With DFT (PBEsol), we obtain for Fe2MnPd (Fm-3m, cubic) a net spin moment of 2.01 μ_B/atom.